| crystal | system | method | remark | quadrupole coupling C_Q of ¹¹⁵In [MHz] |
|---|---|---|---|---|
| amorphous phase of InGaZnO<sub>4</sub> (3 K/ps quench) | In atom (bonded to 6 O; to 5 O without the defect; 2.49 Å from the defect) at an O vacancy (charge +2; the missing O was bonded to 2 In and 2 Ga; nearest metals Ga at 2.0 Å, Ga at 2.3 Å, In at 2.5 Å, In at 2.5 Å and Ga at 3.0 Å) | HSE06 on r2SCAN geometries | such values missed their lab check, which had only other elements; a learned potential made the glass | -231 |